DFT results

With CHGNet 0.3.0 (machine-learned potential), we obtain for HfZrTi2Ge4Si4 [C222] (under uniaxial strain of +1.5% in the [010] direction) a volume of 16.6 A^3/atom.

Calculations on L21 MnCo2Sb with GGA-PBEsol yield a ρ_calc of 9.386 g/cm^3, an average nearest-neighbour interatomic distance of 2.567 Å, a cell parameter a of 5.929 Å and an average distance from the Sb site to its 8 nearest neighbors of 2.567 Å.